DFT (PBE) gives BST50 (BaSrTi2O6) in Imm2, no. 44 a mixing energy relative to BaTiO3 and SrTiO3 in the Amm2 structure of 9.378 meV per atom.